DFT results

Crystal & Space group & Functional & Result \\
\hline
YScGeSe & R3m & r2SCAN & intraband plasma frequency 2.21 eV; RMS Fermi velocity 5.65 ×10⁵ m/s; resistivity–mean free path product (ρλ) 58.4 ×10⁻¹⁶ Ω m²; minimum plasma frequency 2.04 eV; largest intraband plasma frequency 2.29 eV; ρλ along the most favorable axis 55.0 ×10⁻¹⁶ Ω m² \\
C1 Cr1 Ga1 Ta1 & P-3m1 & r2SCAN & intraband plasma frequency 2.92 eV; RMS Fermi velocity 3.64 ×10⁵ m/s; resistivity–mean free path product (ρλ) 23.7 ×10⁻¹⁶ Ω m²; minimum plasma frequency 1.04 eV; largest intraband plasma frequency 3.49 eV; ρλ along the most favorable axis 16.7 ×10⁻¹⁶ Ω m² \\
Au5 Fe1 & C2/m & r2SCAN & intraband plasma frequency 4.20 eV; RMS Fermi velocity 5.31 ×10⁵ m/s; resistivity–mean free path product (ρλ) 16.7 ×10⁻¹⁶ Ω m²; minimum plasma frequency 3.93 eV; largest intraband plasma frequency 4.45 eV; ρλ along the most favorable axis 15.9 ×10⁻¹⁶ Ω m² \\
Ti4InBiN2 & P-6m2 & r2SCAN & intraband plasma frequency 4.15 eV; RMS Fermi velocity 4.14 ×10⁵ m/s; resistivity–mean free path product (ρλ) 12.6 ×10⁻¹⁶ Ω m²; minimum plasma frequency 2.04 eV; largest intraband plasma frequency 4.88 eV; ρλ along the most favorable axis 9.24 ×10⁻¹⁶ Ω m² \\
In1 P1 Ra1 & Pnma & r²SCAN+rVV10 & intraband plasma frequency 0.78 eV; RMS Fermi velocity 4.87 ×10⁵ m/s; resistivity–mean free path product (ρλ) 416 ×10⁻¹⁶ Ω m²; minimum plasma frequency 0.48 eV; largest intraband plasma frequency 1.14 eV; ρλ along the most favorable axis 214 ×10⁻¹⁶ Ω m² \\
Cu2ScSb2O4Se2 & I4/mmm & r²SCAN+rVV10 & intraband plasma frequency 2.06 eV; RMS Fermi velocity 3.82 ×10⁵ m/s; resistivity–mean free path product (ρλ) 45.8 ×10⁻¹⁶ Ω m²; minimum plasma frequency 0.60 eV; largest intraband plasma frequency 2.48 eV; ρλ along the most favorable axis 31.6 ×10⁻¹⁶ Ω m² \\
Al3 Cu2 Ni1 Sc1 Y2 & Amm2 & r2SCAN & intraband plasma frequency 3.86 eV; RMS Fermi velocity 3.61 ×10⁵ m/s; resistivity–mean free path product (ρλ) 13.0 ×10⁻¹⁶ Ω m²; minimum plasma frequency 3.10 eV; largest intraband plasma frequency 5.02 eV; ρλ along the most favorable axis 8.19 ×10⁻¹⁶ Ω m² \\
Y2Au2In3 & C2/m & r2SCAN & intraband plasma frequency 3.96 eV; RMS Fermi velocity 5.81 ×10⁵ m/s; resistivity–mean free path product (ρλ) 19.6 ×10⁻¹⁶ Ω m²; minimum plasma frequency 3.30 eV; largest intraband plasma frequency 4.37 eV; ρλ along the most favorable axis 16.7 ×10⁻¹⁶ Ω m² \\
Au1 Ba8 Mg2 & C2/m & r2SCAN & intraband plasma frequency 1.41 eV; RMS Fermi velocity 2.15 ×10⁵ m/s; resistivity–mean free path product (ρλ) 57.4 ×10⁻¹⁶ Ω m²; minimum plasma frequency 1.25 eV; largest intraband plasma frequency 1.48 eV; ρλ along the most favorable axis 51.0 ×10⁻¹⁶ Ω m² \\
Hf4 In3 Mn1 & P4/mmm & r2SCAN & intraband plasma frequency 4.18 eV; RMS Fermi velocity 5.12 ×10⁵ m/s; resistivity–mean free path product (ρλ) 15.9 ×10⁻¹⁶ Ω m²; minimum plasma frequency 2.54 eV; largest intraband plasma frequency 4.79 eV; ρλ along the most favorable axis 12.3 ×10⁻¹⁶ Ω m² \\
Au1 Ga1 Pd2 & P4/mmm & r2SCAN & intraband plasma frequency 2.76 eV; RMS Fermi velocity 5.76 ×10⁵ m/s; resistivity–mean free path product (ρλ) 39.7 ×10⁻¹⁶ Ω m²; minimum plasma frequency 2.49 eV; largest intraband plasma frequency 3.24 eV; ρλ along the most favorable axis 30.2 ×10⁻¹⁶ Ω m² \\
YTiZn2 & P4/mmm & r2SCAN & intraband plasma frequency 2.90 eV; RMS Fermi velocity 3.76 ×10⁵ m/s; resistivity–mean free path product (ρλ) 22.9 ×10⁻¹⁶ Ω m²; minimum plasma frequency 2.23 eV; largest intraband plasma frequency 3.19 eV; ρλ along the most favorable axis 19.8 ×10⁻¹⁶ Ω m² \\
ordered SrIn1.5Ga2.5 & P-4m2 & r2SCAN & intraband plasma frequency 4.24 eV; RMS Fermi velocity 8.20 ×10⁵ m/s; resistivity–mean free path product (ρλ) 24.4 ×10⁻¹⁶ Ω m²; minimum plasma frequency 2.08 eV; largest intraband plasma frequency 4.98 eV; ρλ along the most favorable axis 18.1 ×10⁻¹⁶ Ω m² \\
Ge2 Mn1 Ni9 & P4/mmm & r2SCAN & intraband plasma frequency 3.11 eV; RMS Fermi velocity 2.55 ×10⁵ m/s; resistivity–mean free path product (ρλ) 16.5 ×10⁻¹⁶ Ω m²; minimum plasma frequency 3.04 eV; largest intraband plasma frequency 3.14 eV; ρλ along the most favorable axis 16.2 ×10⁻¹⁶ Ω m² \\
ordered In0.875Ga0.125 & Fm-3m & r2SCAN & intraband plasma frequency 9.85 eV; RMS Fermi velocity 14.8 ×10⁵ m/s; resistivity–mean free path product (ρλ) 7.91 ×10⁻¹⁶ Ω m² \\
Ba1 In1 Mg2 & P4/nmm & r2SCAN & intraband plasma frequency 3.22 eV; RMS Fermi velocity 4.80 ×10⁵ m/s; resistivity–mean free path product (ρλ) 24.4 ×10⁻¹⁶ Ω m²; minimum plasma frequency 2.11 eV; largest intraband plasma frequency 3.65 eV; ρλ along the most favorable axis 19.2 ×10⁻¹⁶ Ω m² \\
Al2 La1 Ni2 & P4/nmm & r2SCAN & intraband plasma frequency 3.88 eV; RMS Fermi velocity 3.81 ×10⁵ m/s; resistivity–mean free path product (ρλ) 13.2 ×10⁻¹⁶ Ω m²; minimum plasma frequency 2.53 eV; largest intraband plasma frequency 4.40 eV; ρλ along the most favorable axis 10.3 ×10⁻¹⁶ Ω m² \\
Hf1 Pt2 Sc1 Sr1 & I-4m2 & r2SCAN & intraband plasma frequency 2.92 eV; RMS Fermi velocity 2.73 ×10⁵ m/s; resistivity–mean free path product (ρλ) 18.3 ×10⁻¹⁶ Ω m²; minimum plasma frequency 2.85 eV; largest intraband plasma frequency 2.95 eV; ρλ along the most favorable axis 17.8 ×10⁻¹⁶ Ω m² \\
B2 La3 N4 & Immm & r2SCAN & intraband plasma frequency 2.45 eV; RMS Fermi velocity 5.28 ×10⁵ m/s; resistivity–mean free path product (ρλ) 45.0 ×10⁻¹⁶ Ω m²; minimum plasma frequency 1.82 eV; largest intraband plasma frequency 2.94 eV; ρλ along the most favorable axis 32.5 ×10⁻¹⁶ Ω m² \\
TbReB4 & Pbam & r2SCAN & intraband plasma frequency 2.44 eV; RMS Fermi velocity 3.05 ×10⁵ m/s; resistivity–mean free path product (ρλ) 27.5 ×10⁻¹⁶ Ω m²; minimum plasma frequency 1.85 eV; largest intraband plasma frequency 2.87 eV; ρλ along the most favorable axis 20.6 ×10⁻¹⁶ Ω m² \\
Bi2 In3 Mg2 & C2/m & r²SCAN+rVV10 & intraband plasma frequency 4.80 eV; RMS Fermi velocity 8.22 ×10⁵ m/s; resistivity–mean free path product (ρλ) 19.1 ×10⁻¹⁶ Ω m²; minimum plasma frequency 4.08 eV; largest intraband plasma frequency 5.16 eV; ρλ along the most favorable axis 16.5 ×10⁻¹⁶ Ω m² \\
Ag1 Ca5 Pt2 & I4/mcm & r2SCAN & intraband plasma frequency 2.89 eV; RMS Fermi velocity 3.69 ×10⁵ m/s; resistivity–mean free path product (ρλ) 23.6 ×10⁻¹⁶ Ω m²; minimum plasma frequency 2.89 eV; largest intraband plasma frequency 2.90 eV; ρλ along the most favorable axis 23.1 ×10⁻¹⁶ Ω m² \\
Bi6 F1 O8 & R-3 & r2SCAN & intraband plasma frequency 2.36 eV; RMS Fermi velocity 3.85 ×10⁵ m/s; resistivity–mean free path product (ρλ) 37.3 ×10⁻¹⁶ Ω m²; minimum plasma frequency 2.31 eV; largest intraband plasma frequency 2.48 eV; ρλ along the most favorable axis 36.6 ×10⁻¹⁶ Ω m² \\
Ge4 Ru4 Sr3 & I-43m & r2SCAN & intraband plasma frequency 1.92 eV; RMS Fermi velocity 2.90 ×10⁵ m/s; resistivity–mean free path product (ρλ) 39.8 ×10⁻¹⁶ Ω m² \\